Si<sub>3</sub>Ge (P-4m2) with a substitutional Se concentration of 7.5×10²⁰/cm³ (6.25% of Ge lattice sites), ordered alloy supercell, periodic charge-neutral doping, pristine r2SCAN lattice constants, SOC not included
functional: TASK on r2SCAN geometries
remark: not checked against measurements; its carriers are neither clearly free nor bound; the conduction band edge is ill-defined
shift on doping of the lowest level into which the conduction band edge splits: -0.407 eV
spectral weight of the lowest level into which the conduction band edge splits: 73 %
shift on doping of the second-lowest level into which the conduction band edge splits: 0.280 eV
spectral weight of the second-lowest level into which the conduction band edge splits: 19 %

Ge (Fd-3m) with V on 1.56% of the Ge sites (6.8×10²⁰ cm⁻³), periodic array of neutral dopants, at the undoped r2SCAN lattice, no spin-orbit coupling, conduction band edge taken at L
functional: LAK on r2SCAN geometries
remark: not checked against measurements
shift on doping of the lowest level into which the conduction band edge splits (minority spin): 0.057 eV
spectral weight of the lowest level into which the conduction band edge splits (minority spin): 80 %
shift on doping of the second-lowest level into which the conduction band edge splits (minority spin): 0.339 eV
spectral weight of the second-lowest level into which the conduction band edge splits (minority spin): 8 %